The Cu_Hg defect in BaPbHgO2Br2 (Cm) (1 in 4) was studied in DD-RSH-CAM (remark: doubtful), where its theoretical width of the largest electronic gap close to EF equals 4.572 eV.

In substituting for Ga in zinc-blende GaAs (F-43m) (1 in 27) was studied in DSH, where its theoretical width of the largest electronic gap close to EF equals 1.607 eV and its theoretical HOMO-LUMO energy gap ΔEHL equals 1.607 eV. Experimentally, undoped GaAs (zincblende, F-43m) has a band gap of 1.43 eV.

The C_S defect (site 3 of 3) in wurtz-stannite Cu2HgSiS4 (12.5% C) was studied in r2SCAN+SOC (remark: doubtful), where its theoretical width of the largest electronic gap close to EF equals 0.619 eV.

The Be_Zn^{×} defect (site 2 of 3) in Be2Zn3Se5 (R3m) (40-atom cell) was studied in optB88-vdW, where its theoretical width of the largest electronic gap close to EF equals 1.892 eV and its theoretical HOMO-LUMO energy gap ΔEHL equals 1.892 eV.

The Y_Sr defect in SrBi2O6 (P-31m) (1 in 6) was studied in GAM, where its theoretical width of the largest electronic gap close to EF equals 1.192 eV and its theoretical HOMO-LUMO energy gap ΔEHL equals 0.000 eV. Experiment gives undoped SrBi2O6 (PbSb2O6 type, P-31m) a band gap of 1.93 eV.

Bi2Sb4Se4Te5 (P1) was studied in r2SCAN+rVV10, where its theoretical width of the largest electronic gap close to EF equals 0.238 eV and its theoretical HOMO-LUMO energy gap ΔEHL equals 0.238 eV.

Within HSE06, barite-type BaCrO4 is found to have a theoretical width of the largest electronic gap close to EF of 4.547 eV and a theoretical HOMO-LUMO energy gap ΔEHL of 4.547 eV. Measurements on BaCrO4 (Pnma) find a band gap of 2.6 eV.

The As_N defect (site 3 of 4) in Ga3N2P (Cm) (1 in 12) was studied in r2SCAN0, where its theoretical width of the largest electronic gap close to EF equals 2.028 eV and its theoretical HOMO-LUMO energy gap ΔEHL equals 2.028 eV.

In substituting for Mg in MgYCuP2 (P3m1) (1 in 9) was studied in HSE06, where its theoretical width of the largest electronic gap close to EF equals 0.564 eV and its theoretical HOMO-LUMO energy gap ΔEHL equals 0.000 eV.

Within HSE06, the Fe_Sn defect in SnS2 (Fd-3m) (6.25% Fe) (remark: doubtful) is found to have a theoretical width of the largest electronic gap close to EF of 1.834 eV. As measured, undoped SnS2 (hexagonal, P-3m1) has a band gap of 2.22 eV (300 K).

The Al_Zn defect (site 4 of 4) in Zn4STe3 (Cm) (12.5% Al) was studied in PBEsol, where its theoretical width of the largest electronic gap close to EF equals 0.753 eV and its theoretical HOMO-LUMO energy gap ΔEHL equals 0.000 eV.

The V_Se^{×} defect in Tl5Se2I (I4/mcm) (32-atom cell) was studied in optB88-vdW, where its theoretical width of the largest electronic gap close to EF equals 0.524 eV and its theoretical HOMO-LUMO energy gap ΔEHL equals 0.042 eV.

Within HSE06, a neutral B-on-S antisite (site 2 of 4) in CaB2S4 (Cc) (42-atom cell) is found to have a theoretical width of the largest electronic gap close to EF of 1.715 eV, a theoretical HOMO-LUMO energy gap ΔEHL of 1.715 eV and a M_tot per cell of 1 Bohr magnetons.

The Se_S defect in Na2HSI (P-1) (1 in 6) was studied in DD-RSH-CAM, where its theoretical width of the largest electronic gap close to EF equals 5.727 eV and its theoretical HOMO-LUMO energy gap ΔEHL equals 5.727 eV.

As substituting for Se in Ge2S3Se (Cm) (1 in 6) was studied in HISS, where its theoretical width of the largest electronic gap close to EF equals 2.425 eV, its theoretical HOMO-LUMO energy gap ΔEHL equals 2.425 eV, its M_tot per cell equals 1 Bohr magnetons and its maximum spin magnetic moment on a single atom equals 0.470 Bohr magnetons.

The V_Se^{×} defect (site 2 of 3) in W3MoS2Se6 (P-6m2) (36-atom cell) was studied in r2SCAN+rVV10, where its theoretical width of the largest electronic gap close to EF equals 0.355 eV and its theoretical HOMO-LUMO energy gap ΔEHL equals 0.355 eV.